DFT results

[r2SCAN meta-GGA] indium arsenide, (110) slab, ca. 13 Å thick: electron affinity = 4.18 eV
[HSEsol] brannerite-type cadmium metavanadate, (010) surface, 7.1 Å slab: calculated smallest direct gap = 3.647 eV
[HSE06 hybrid DFT] platinum diselenide, 2D slab (remark: doubtful: the k-points may have missed a band edge, or a crossing of bands): electron affinity = 4.21 eV
[DFT (PBE)] MgZnSe2 (P3m1), (11-20) surface, 8.2 Å film (remark: doubtful: it includes the strain energy of another functional's geometry): surface energy = 0.31 J/m²
[DFT (PBEsol)] HgGeSe2 (Pmn21, no. 31), (100) surface, 9.8 Å slab: surface energy = 0.41 J/m²
[PBE+D3] ordered In0.5Ga0.5Se0.5Te0.5 (R3m, no. 160), 2D slab, 2-layer stack (remark: doubtful): electron affinity = 4.52 eV
[DFT (PBEsol)] Co2MoB4 (Immm, no. 71), (001) surface, 6.2 Å slab: density of states within about 0.2 eV of the Fermi level = 0.625 states/eV per atom
[r2SCAN meta-GGA] Ta2RuFePb4O12 (I4/mmm, no. 139) (remark: doubtful: the cell and its end members may not have kept one structure): energy of mixing from Pb2FeTaO6 and Pb2RuTaO6 in the P4/mmm structure = -21.41 meV/atom